compound  system  functional  remark  H_rel (298 K, separated reactants as zero) [kJ mol⁻¹]
intermediate species in the vapor-phase ligand exchange of Rh(CH3)3F3 with Al(CH3)3 producing Rh(CH3)4F2 and Al(CH3)2F  doublet, whose only reacting bonds are the old Rh-F and the new Al-F  PW6B95-D3(BJ)//ωB97X-D3(BJ)  not checked against measurements; a species has a lower, rearranged form  -324.7
intermediate species in the vapor-phase ligand exchange of Zr(CH3)F3 with Al(CH3)3 producing Zr(CH3)2F2 and Al(CH3)2F  singlet, with both the old and the new bonds, off the path  ωB97M-V//ωB97X-D3(BJ)  not checked against measurements  -81.2
the reactant complex of the gas-phase protolysis Mo((CH3)3CN)2Cl2 + HCOOH → Mo((CH3)3CN)2(HCOO)Cl + HCl  singlet  ωB97M-V//ωB97X-D3(BJ)  not checked against measurements  -44.6
reactant complex (RC) of the protolysis Ta(CH3)3Cl2(g) + HCOOH(g) → Ta(HCOO)(CH3)3Cl(g) + HCl(g)  singlet  PBE0-D3(BJ)//ωB97X-D3(BJ)  not checked against measurements  -32.7
reactant complex (RC) of WOF4 + HN(CH3)2 → WO(N(CH3)2)F3 + HF, a gas-phase protolysis  singlet  ωB97M-V//ωB97X-D3(BJ)  not checked against measurements  -123.0
product complex (PC) for the ligand exchange RhCl(PF3)2(g) + Al(C2H5)3(g) → Rh(C2H5)(PF3)2(g) + Al(C2H5)2Cl(g)  singlet  PBE0-D3(BJ)//ωB97X-D3(BJ)  not checked against measurements  -199.8
the product complex of the gas-phase abstraction Si(OCH3)4 + O → Si(OCH2)(OCH3)3 + OH  triplet  PW6B95-D3(BJ)//ωB97X-D3(BJ)  not checked against measurements  -43.3
complex between the products AlH(CH3)(OOH) and CH4 of the gas-phase AlH(CH3)2 + H2O2 protolysis  singlet  ωB97M-V//ωB97X-D3(BJ)  not checked against measurements  -160.5
reactant complex of the gas-phase ligand exchange MoH2(EtCp)2 + AlH3 → MoH3(EtCp) + AlH2(EtCp)  singlet  r2SCAN-D4//ωB97X-D3(BJ)  not checked against measurements  -104.9
the reactant complex of the gas-phase abstraction Ru(C2H5)Cp(CO)2 + O → Ru(C2H4)Cp(CO)2 + OH  triplet  ωB97M-V//ωB97X-D3(BJ)  not checked against measurements  -33.5
oxidative-addition intermediate for MoI4(g) + N2H4(g) → Mo(NH2)2I4(g)  triplet, with both the old and the new bonds  PW6B95-D3(BJ)//ωB97X-D3(BJ)  not checked against measurements  -101.3
reactant-side complex in the gas-phase protolytic ligand exchange PtF6 + (CH3)2NNH2 → Pt(CH3N(CH3)NH)F5 + HF  triplet  PBE0-D3(BJ)//ωB97X-D3(BJ)  not checked against measurements; strong spin-orbit coupling is left out  -342.4
reactant complex (RC) of the protolysis SiCl(CH3)2(OH)(g) + H2O(g) → SiCl(CH3)(OH)2(g) + CH4(g)  singlet  ωB97M-V//ωB97X-D3(BJ)  not checked against measurements  -27.2
reactant complex of the oxygen-transfer reaction RuCl2(CO)2 + N2O → RuOCl2(CO)2 + N2 in the gas phase  singlet  ωB97M-V//ωB97X-D3(BJ)  not checked against measurements  -53.9
the reactant complex of the gas-phase protolysis Ga(OH)F2 + H2O → Ga(OH)2F + HF  singlet  ωB97M-V//ωB97X-D3(BJ)  not checked against measurements  -91.1
reactant complex of the gas-phase addition WOF4 + SiH3N(CH3)2 → W(N(CH3)2)(SiH3O)F4  singlet  ωB97M-V//ωB97X-D3(BJ)  not checked against measurements  -63.2
reactant complex of the gas-phase reaction MoO2Br2 + Si(OH)3(Si(OH)3) → MoO2(Si(OH)3)Br + SiBr(OH)3  singlet; second reactant: a molecular model of an oxygen vacancy, which is an Si-Si bond; surface modeled: silica  PW6B95-D3(BJ)//ωB97X-D3(BJ)  not checked against measurements  -74.5
reactant complex for gas-phase oxidative addition of CH3CH2I to Ru(CH2CHCHCH2)(CO)2 to give Ru(CH2CHCHCH2)(C2H5)I(CO)2  singlet  PW6B95-D3(BJ)//ωB97X-D3(BJ)  not checked against measurements  -82.6
reactant complex (RC) for the ligand-exchange reaction ScH2Br + SiH4 → ScH3 + SiH3Br in the gas phase  singlet  PBE0-D3(BJ)//ωB97X-D3(BJ)  not checked against measurements  -42.5
the reactant complex of the gas-phase protolysis W(OH)Br4 + H2O → W(OH)2Br3 + HBr  doublet  r2SCAN-D4//ωB97X-D3(BJ)  not checked against measurements; strong spin-orbit coupling is left out  -62.8
reactant complex (RC) for the insertion reaction Pt(CH3)2(CO)2 + SiHCl → Pt(SiHClCH3)(CH3)(CO)2 in the gas phase  singlet  ωB97M-V//ωB97X-D3(BJ)  not checked against measurements  -58.2
intermediate of the gas-phase protolysis Pt(MeCp)(CH3)3 + HBr → Pt(MeCp)(CH3)2Br + CH4  singlet, whose only reacting bonds are the old Pt-C and the new H-C  r2SCAN-D4//ωB97X-D3(BJ)  not checked against measurements  79.1
intermediate species in the vapor-phase ligand exchange of WH(O)Cl3 with BH3 producing WH2(O)Cl2 and BH2Cl  singlet, with both the old and the new bonds  r2SCAN-D4//ωB97X-D3(BJ)  not checked against measurements  -67.4
reactant complex (RC) of the protolysis Pt(CH3O)F5(g) + CH3OH(g) → Pt(CH3O)2F4(g) + HF(g)  triplet  PBE0-D3(BJ)//ωB97X-D3(BJ)  not checked against measurements; a species has a lower, rearranged form; strong spin-orbit coupling is left out  -104.7